DFT results

Si, Al$_{Si}$–S$_{Si}$ complex, charge 0, spin 1/2, about Cs symmetry, nucleus: S with 2 Si at 2.30 Å and 1 Al at 2.43 Å, part of the defect, 2.76 Å from the atom with the most spin by DD-PBE0 on HSE06 geometries → quadrupole coupling eQVzz/h of ³³S 12.2 MHz, net spin on the atom (in its Voronoi cell) 0.058 electrons
bixbyite In2O3 (Ia-3), S on O's site, charge +1, spin 1/2, about C1 symmetry, nucleus: S with 4 In at 2.36 to 2.81 Å and 1 O at 2.38 Å, part of the defect and with the most spin by HSE (remark: this charge is never the stable one) → quadrupole coupling eQVzz/h of ³³S -25.3 MHz, field-gradient asymmetry η 0.06, net spin on the atom (in its Voronoi cell) 0.425 electrons, net s spin on the atom (in its PAW sphere) 0.019 electrons, net p spin on the atom (in its PAW sphere) 0.273 electrons, net d spin on the atom (in its PAW sphere) 0.003 electrons